Simulation summary

According to N12, orthorhombic ordered Cs<sub>0.5</sub>Rb<sub>1.5</sub>Te<sub>0.5</sub>Se<sub>0.5</sub> [I2<sub>1</sub>2<sub>1</sub>2<sub>1</sub>, orthorhombic] has a bulk modulus K of 12 GPa. At the PET-OMat-S+D3(BJ) (machine-learned potential) level, Zn4S2SeTe [P3m1] shows a bulk modulus K of 62 GPa.